Calculated properties

Mg2ZnO3 (space group P21/m), (100) surface, 10.2 Å film by rigid-ion Morse (force field) -> surface energy per unit area 2.7 J m-2
wurtzite MgTe (space group P63mc), (10-10) surface, 15.8 Å film by PBE -> surface energy per unit area 0.3 J m-2
cubic copper (Cu) (space group Fm-3m, no. 225), (110) surface plane, 18.9 Å thin film by LDA (remark: doubtful: it includes the strain energy of another functional's geometry) -> surface energy per unit area 2.1 J m-2 [lab value: Cu (Fm-3m): mean surface energy 1.7 J/m² (solid-vapor)]
monoclinic BaSbCl (space group Cc, no. 9), (010) surface plane, 5.3 Å thin film by PET-OMAD-S (machine-learned potential) (remark: doubtful: the cells may differ in a second way, such as a distortion that only some of them made, so their differences needn't come from the stated change) -> surface energy per unit area -0.1 J m-2
monoclinic Li3Mo2AlO6 (space group C2/m, no. 12), (100) surface plane, 13.5 Å thin film by PET-OMat-S (machine-learned potential) -> surface energy per unit area 1.4 J m-2
chalcopyrite beryllium silicon nitride, (110) surface plane, 8.6 Å thin film by rSCAN (remark: doubtful: it includes the strain energy of another functional's geometry) -> surface energy per unit area 2.7 J m-2
rhombohedral NaLaOSe (space group R3m, no. 160), (11-20) surface plane, 6.0 Å thin film by PBE -> surface energy per unit area 0.6 J m-2
CaZn2AsSb (space group P3m1), (11-20) surface, 8.5 Å film by MACE-MPA-0 (machine-learned potential) -> surface energy per unit area 0.5 J m-2